First-principles data

| Crystal | Space group | Theory | Result | measured |
|---|---|---|---|---|
| TlNbTeO6 | Ima2 | G₀W₀@r2SCAN | calculated excess of the least direct gap over the band gap by G0W0, before the exciton 0.31 eV | - |
| O6 Pb1 Sr1 Ti2 | P4/mmm, tetragonal | G0W0 with spin-orbit coupling | calculated band gap 2.99 eV | Pb0.5Sr0.5TiO3 (alloy): optical gap = 3.55 eV (film) |